Calculated properties

When As replacing Si at the coincidence interface between tetragonal MoSi$_{2}$ (110) and body-centred cubic Ta (110) (most stable site, one solute atom per 1.06 nm², matched at 3:7 surface cells, rotated by 24.7°, Ta strained by 1.4% and -3.1%) is calculated with r2SCAN meta-GGA (remark: an idealized interface, with no sites tried inside the Ta), the minimum As-Si distance from the solute is 2.53 Å, the minimum As-Mo distance from the solute is 2.58 Å, the minimum As-Ta distance from the solute is 2.64 Å, the net Bader charge of the As solute is -0.76 e and the atomic volume of the As solute (Voronoi) is 14.2 Å³.